| Compound | Symmetry | Method | Remark | Energy of formation [eV per atom] |
|---|---|---|---|---|
| SrZn2GeP | No. 107 | SCAN | doubtful: it includes the strain energy of another functional's geometry | -0.48 |
| Sc2TaC2 | C2/c | r2SCAN+SOC | - | -0.78 |
| PtZnAgSb | No. 216 | DFT-LDA | doubtful: it includes the strain energy of another functional's geometry | 0.10 |
| Rb2NaInF6 | No. 87 | BLYP+D3(BJ) | doubtful | -3.02 |